Na2Pd3O4 (Immm), neutral Na vacancy, 36-atom cell / DD-RSH-CAM / calculated gap between filled and empty levels: 0.000 eV
In7GaP6Sb2 (Cm), neutral vacant In site (Va_In) (site 2 of 5), 32-atom cell / WC / calculated gap between filled and empty levels: 0.000 eV
stannite-type copper zinc tin selenide, substitutional Hf impurity at the Sn site (Hf_Sn), 1 in 5 / SG4 / calculated gap between filled and empty levels: 0.000 eV
LiPb11Cd4Te16 (Cm) / HSE06 / calculated gap between filled and empty levels: 0.000 eV
ZnInGeN3 (P2_1), neutral vacant Zn site (Va_Zn), 36-atom cell / RS-DDH / calculated gap between filled and empty levels: 1.188 eV / net spin moment of the cell: 2 μB / largest spin moment on one atom: 0.652 μB
Al7As6Sb (R3m), neutral vacant As site (Va_As) (site 1 of 6), 42-atom cell / HSE06 / calculated gap between filled and empty levels: 0.000 eV
magnesium boronitride (Mg3BN3) (P6_3/mmc), substitutional Mn impurity at the Mg site (Mn_Mg) (3-fold site), 1 in 24 / TASK / calculated gap between filled and empty levels: 1.337 eV
Ir4SnP11 (P1), middle pair / r2SCAN / calculated gap between filled and empty levels: 0.000 eV
ordered Ge0.1875Si0.8125 (P1), neutral vacant Si site (Va_Si) (site 2 of 7), 32-atom cell / HSE06 / calculated gap between filled and empty levels: 0.000 eV
In5N2P3 (Cm), neutral P self-interstitial (P_i), 30-atom cell / LDA / calculated gap between filled and empty levels: 0.000 eV
CaAsSe3 (P1), S substituting for As (site 1 of 2), 1 in 6 / HSE06 / calculated gap between filled and empty levels: 0.469 eV / net spin moment of the cell: 1 μB / largest spin moment on one atom: 0.245 μB
cubic titanium disulphide (Fd-3m), substitutional Cu impurity at the Ti site (Cu_Ti), 12.5% Cu / GFN1-xTB (tight binding) / calculated gap between filled and empty levels: 0.000 eV
Si35C34O (P3) / CAM-B3LYP (remark: doubtful) / calculated gap between filled and empty levels: 2.738 eV
orthorhombic monobasic potassium phosphate, substitutional Si impurity at the P site (Si_P), 1 in 4 / DD-RSH-CAM / calculated gap between filled and empty levels: 6.289 eV / net spin moment of the cell: 1 μB / largest spin moment on one atom: 0.460 μB
HfTiNiSi2 (I-4m2) / HSE06 / calculated gap between filled and empty levels: 0.000 eV
ordered PbS0.25Se0.75 (P2_1/m) / r2SCAN+rVV10+SOC / calculated gap between filled and empty levels: 0.000 eV